Formula & Symmetry & System & Functional & Remark & E$_{pl}$ of the lowest plasmon mode (best-conducting or average polarization) [eV] \\
\hline
Li$_3$Y$_{13}$O$_{10}$N$_6$ & R$\bar{3}$m & - & r²SCAN, for the best-conducting or the mean polarisation & - & 1.95 \\
NiZnGa$_2$ & P4$_2$/mnm & - & r²SCAN, for the best-conducting or the mean polarisation & above a zero of ε1 at 0.54 eV that is too damped to count & 14.10 \\
Ti8C3N5 & R-3m & - & r²SCAN, for the best-conducting or the mean polarisation & above a zero of ε1 at 1.95 eV that is too damped to count & 12.31 \\
Ca$_4$MgNi$_3$H$_{12}$ & Im$\bar{3}$m & - & r²SCAN, for the best-conducting or the mean polarisation & - & 1.22 \\
CaMgAu$_4$ & F$\bar{4}$3m & - & r²SCAN, for the best-conducting or the mean polarisation & above a zero of ε1 at 5.20 eV that is too damped to count & 9.06 \\
LiSc$_2$Ag & F$\bar{4}$3m & - & r²SCAN, for the best-conducting or the mean polarisation & above a zero of ε1 at 3.69 eV that is too damped to count & 4.94 \\
K$_7$PuB$_{48}$ & Pm$\bar{3}$m & wavelength: 555, thickness: 200 & r²SCAN, for the best-conducting or the mean polarisation & - & 1.91 \\
B2 VTc & - & - & r²SCAN, for the best-conducting or the mean polarisation & above a zero of ε1 at 0.55 eV that is too damped to count & 11.05 \\
Li$_4$Bi$_3$ & P4/mmm & - & r²SCAN, for the best-conducting or the mean polarisation & above a zero of ε1 at 2.88 eV that is too damped to count & 12.75 \\
Li$_{10}$Au$_3$Ge$_3$Te$_2$ & R3m & wavelength: 633, thickness: 10 & r²SCAN, for the best-conducting or the mean polarisation & above a zero of ε1 at 1.93 eV that is too damped to count & 14.00 \\
Y$_2$Hg$_9$Ge$_4$F$_{24}$ & P$\bar{1}$ & wavelength: 633, thickness: 10 & r²SCAN+D4, for the best-conducting or the mean polarisation & - & 4.30 \\
ordered IrSn$_{1.75}$Ge$_{0.25}$ & P$\bar{4}$3m & - & r²SCAN, for the best-conducting or the mean polarisation & above a zero of ε1 at 2.43 eV that is too damped to count & 16.64 \\